compound	space group	case	theory	surface energy σ [J/m^2]
AuPdSn<sub>2</sub>	P-3m1	(11-20) surface, 6.3 Å film	DFT (PBE)	0.7
CoGa<sub>2</sub>	P4/mmm	(001) surface, 11.4 Å film	PET-OMat-S (machine-learned potential)	1.0
rhombohedral AlF<sub>3</sub>	-	(10-10) surface, 5.7 Å film	DFT (PBEsol)	0.9
Ca2WN2	C2/m	(010) surface, 7.8 Å film	DFT (PBE)	0.8